Calculated properties

Crystal; Symmetry; Case; Method; Remark; Result
Li2SeO4; No. 91; -; PBEsol; -; bulk modulus K 82 GPa
Al6GaP2As5; No. 44; neutral aluminum vacancy (site 1 of 6), 28-atom supercell, elemental reference states; LDA; doubtful: it includes the strain energy of another functional's geometry; formation energy E_f 3.71 eV